Ti5MoZn4 in P4/mmm, #123, neutral Zn_Ti center (site 2 of 3), 40 atoms per supercell, pure elements as reference / DFT (PBEsol) / formation energy: 0.40 eV